Simulation summary

Formula & Symmetry & Method & Shear modulus [GPa] & Young's modulus [GPa] \\
\hline
KNaLiAs & P21/m & DFT-r2SCAN & 8 & 21 \\